Crystal	Symmetry	Case	Functional	Remark	Total-energy difference E − E(ordered P3m1) [meV atom⁻¹]
AgAuCu3In	P-3m1	P-3m1 order with 0% unlike pairs	OFR2	doubtful: it includes the strain energy of another functional's geometry	24.32
hexagonal Zr3TiSb4	No. 187	P-6m2 site ordering, fraction of unlike pairs = 50%	r2SCAN+SOC	doubtful: it includes the strain energy of another functional's geometry	-0.016